otherwise hydrogen-covered silicon (110) surface, reaction SiH2Cl2(g) → SiH2Cl* + Cl* (dissociative adsorption) at two bonded surface atoms (bare Si and bare Si), 1.25 nm² simulation cell
functional: RPBE//r2SCAN+rVV10
remark: not checked against measurements
adsorption energy prior to reaction, negative for binding: 0.22 eV
reaction energy relative to the separated reactants: -1.33 eV

OH-terminated α-cristobalite SiO2(101) with 4.9 OH nm⁻² as single silanols, reaction O-WF5* + H → O-WF4* + HF (ligand's removal by a hydrogen atom; following O-H* + WF6 → O-WF5* + HF; the grafted W is bonded to one O of the surface), computational cell spanning 1.63 nm^2
functional: r2SCAN+rVV10
remark: not checked against measurements; no other adsorption site was searched
adsorption energy prior to reaction (negative values indicate binding): -0.03 eV